Calculations on BiFeO<sub>3</sub> [R-3, No. 148] with r2SCAN+U yield a per-atom electron population of the occupied Bi(6s) states of 1.6, a bismuth 6s band centre (filled states only, valence band top at zero) of -8.62 eV, a per-atom electron population of the occupied Bi(6p) states of 1.5, a bismuth 6p band centre (filled states only, valence band top at zero) of -3.38 eV, a per-atom electron population of the occupied Fe(3d) states of 5.6 and an iron 3d band centre (filled states only, valence band top at zero) of -5.77 eV.
Calculations on Sr<sub>2</sub>CuH<sub>6</sub> [I4/mmm, No. 139] with DFT (r2SCAN) yield a per-atom electron population of the occupied Cu(3d) states of 9.6, a mean energy of the filled copper 3d states measured from the Fermi level of -3.74 eV, a per-atom electron population of the occupied H(1s) states of 1.5 and a mean energy of the filled hydrogen 1s states measured from the Fermi level of -3.78 eV.
With DFT (r2SCAN), we obtain for Y<sub>5</sub>TaRu<sub>6</sub> [Immm, No. 71] a per-atom electron population of the occupied Y(4d) states of 2.1, a mean energy of the filled yttrium 4d states measured from the Fermi level of -1.99 eV, a per-atom electron population of the occupied Ta(5d) states of 3.6, a mean energy of the filled tantalum 5d states measured from the Fermi level of -2.53 eV, a per-atom electron population of the occupied Ru(4d) states of 7.5 and a mean energy of the filled ruthenium 4d states measured from the Fermi level of -1.74 eV.
With DFT (r2SCAN), we obtain for Ce2PbS8Si2 [Cc] a per-atom electron population of the occupied Pb(6s) states of 2.0, a lead 6s band centre (filled states only, valence band top at zero) of -7.74 eV, a per-atom electron population of the occupied Pb(6p) states of 1.4, a per-atom electron population of the occupied Ce(5d) states of 1.6, a per-atom electron population of the occupied Ce(4f) states of 1.2 and a cerium 4f band centre (filled states only, valence band top at zero) of -0.24 eV.
Calculations on Ca2FeIrO6 [C2/m] with r2SCAN+U yield a per-atom electron population of the occupied Fe(3d) states of 5.7, a mean energy of the filled iron 3d states measured from the Fermi level of -6.43 eV, a per-atom electron population of the occupied Ir(5d) states of 6.3, a mean energy of the filled iridium 5d states measured from the Fermi level of -4.70 eV, a per-atom electron population of the occupied O(2p) states of 5.1 and a mean energy of the filled oxygen 2p states measured from the Fermi level of -3.83 eV.
With DFT (r2SCAN), we obtain for Ti<sub>5</sub>Nb<sub>2</sub>Pt [I4/mmm, No. 139] a per-atom electron population of the occupied Ti(3d) states of 2.9, a mean energy of the filled titanium 3d states measured from the Fermi level of -1.30 eV, a per-atom electron population of the occupied Nb(4d) states of 4.6, a mean energy of the filled niobium 4d states measured from the Fermi level of -1.48 eV, a per-atom electron population of the occupied Pt(5d) states of 8.8 and a mean energy of the filled platinum 5d states measured from the Fermi level of -4.08 eV.
With DFT (r2SCAN), we obtain for SrGaSi [Pmmm, No. 47] a per-atom electron population of the occupied Ga(4s) states of 1.1, a mean energy of the filled gallium 4s states measured from the Fermi level of -7.54 eV, a per-atom electron population of the occupied Ga(4p) states of 2.7, a mean energy of the filled gallium 4p states measured from the Fermi level of -3.07 eV, a per-atom electron population of the occupied Si(3p) states of 3.3 and a mean energy of the filled silicon 3p states measured from the Fermi level of -3.37 eV.
With r2SCAN+rVV10, we obtain for Y<sub>6</sub>GaTe<sub>3</sub>Se<sub>2</sub> [C2/m, No. 12] a per-atom electron population of the occupied Te(5s) states of 1.6, a mean energy of the filled tellurium 5s states measured from the Fermi level of -12.61 eV, a per-atom electron population of the occupied Te(5p) states of 4.6, a mean energy of the filled tellurium 5p states measured from the Fermi level of -4.22 eV, a per-atom electron population of the occupied Se(4p) states of 4.6 and a mean energy of the filled selenium 4p states measured from the Fermi level of -5.05 eV.